First-principles data

Compound	Symmetry	Theory	Spin polarisation of a current along its best direction [%]	Largest altermagnetic splitting [eV]	Mean altermagnetic splitting [eV]	Lead of the best altermagnetic order over the best other [meV per magnetic atom]
RbScI3	P6_3/mmc, hexagonal	r2SCAN+rVV10	0.0	0.00	0.000	-1.3